DFT results

| compound | space group | expt. | theory | remark | ΔEf [eV per atom] |
|---|---|---|---|---|---|
| IrGe₂ | P6/mmm | - | DFT (PBEsol) | - | 0.50 |
| GeGaAsTe | P3m1 | - | PET-OMAD-S+D3(BJ) (machine-learned potential) | doubtful: it relaxed to a cell whose proportions differ from the given one's by over 8% | -0.10 |
| Hf₂Cr₃Mn | R3̄m | - | RPA@r²SCAN | - | -0.19 |
| CsKPdH₂ | I4mm | - | HSE06 hybrid DFT | doubtful: it includes the strain energy of another functional's geometry | -0.30 |
| NaAg3SnSe4 | P-43m | - | DFT (PBEsol) | - | -0.20 |
| CaLa₂Zn | P4mm | - | HSE06 hybrid DFT | doubtful: it includes the strain energy of another functional's geometry | -0.10 |
| Cs₂KInBr₄ | P2/m | - | revTPSS | doubtful: it includes the strain energy of another functional's geometry | -1.57 |
| AgTlTe | Pnma | formation enthalpy = -62.8 kJ/mol (298 K, EMF) | r2SCAN meta-GGA | - | -0.26 |
| BaRhSbO₆ | P312 | - | r2SCAN meta-GGA | - | -1.67 |
| Zr₂GeN | P6₃/mmc | - | MS-PBEl | - | -1.19 |
| HfAg₅ | P4/mmm | - | vdW-DF3-opt1 | - | 0.00 |
| KBaBiWO₆ | F4̄3m | - | DFT (PBEsol) | - | -2.19 |
| Y₂B₂O₄SeS | Cm | - | DFT (PBEsol) | - | -2.54 |
| InGa₂S₂Se | Cm | - | rev-vdW-DF2 | doubtful: it includes the strain energy of another functional's geometry | -0.59 |
| CaMg₂Pt₃ | P4/mmm | - | rMS-RPBEl | - | -0.73 |
| BaAg2Te2 | I4/mmm | - | DFT-LDA | - | -0.73 |
| AuCu₄Sb | F4̄3m | - | PET-OMat-S (machine-learned potential) | - | 0.05 |
| Sc₄BiSb₃Se₄ | I4mm | - | r2SCAN meta-GGA | - | -1.23 |
| Cu₂Al | I4/mmm | Cu2Al (γ): formation enthalpy = -68.9 kJ/mol | RPA@r²SCAN | - | -0.19 |
| Ta₂VC | P6₃/mmc | - | HSE06 hybrid DFT | - | -0.28 |
| ScNbIn | I4mm | - | r²SCAN+SOC | - | -0.10 |
| CsNaTeBr4Cl2 | C2 | - | rSCAN | doubtful: it includes the strain energy of another functional's geometry | -1.26 |
| Cs₅AgBr₄ | I4/mmm | - | r²SCAN+D4 | - | -1.67 |
| ordered Mg₀.₂₅Hg₀.₇₅S₀.₅Se₀.₂₅Te₀.₂₅ | Cm | - | PBEsol+D3(BJ) | doubtful: it relaxed to a cell whose proportions differ from the given one's by over 8% | -0.46 |
| Pd₇Ni | Fm3̄m | - | MACE-MPA-0 (machine-learned potential) | - | 0.02 |
| Cu2GaAlSeS3 | P1 | - | r2SCAN meta-GGA | - | -0.81 |
| ZnTiO₃ | Cmc2₁ | ZnTiO3 (R-3): formation enthalpy = -309.1 kcal/mol (298 K) | SOGGA | - | -2.37 |
| W₂IrPt | Cmmm | - | optB88-vdW | - | -0.23 |
| BeZn₃STe₃ | R3m | - | DFT (PBEsol) | - | -0.44 |
| Cs₂SnCl₄Br₂ | C2/m | - | r²SCAN+D3(BJ) | - | -1.77 |
| BaPt₂BAs | I4mm | - | optB86b-vdW | - | -0.51 |
| YZr₂B₆ | P6/mmm | - | MACE-MPA-0 (machine-learned potential) | - | -0.85 |